Simulation summary

compound & space group & system & functional & result \\
\hline
tetragonal CuSnO2 & P4mm, No. 99 & cadmium replacing copper (Cd_Cu), 1 of 8 replaced & PBE+D3(BJ) & substitution energy -1.2 eV \\
triclinic Ga5In2As7 & P1, No. 1 & neutral arsenic vacancy (V_As) (site 2 of 7), 28 atoms per supercell, pure elements as reference & MACE-MPA-0 (machine-learned potential) & defect formation energy 2.3 eV \\
cubic Cu & Fm-3m, No. 225 & neutral interstitial hydrogen (H_i), 27 atoms per supercell, pure elements as reference & DFT-PBEsol & defect formation energy 0.3 eV \\
tetragonal Th3Ge2 (101) & P4/mbm, No. 127 & d_slab = 3.6 Å & DFT-PBEsol & surface energy 1.7 J/m2 \\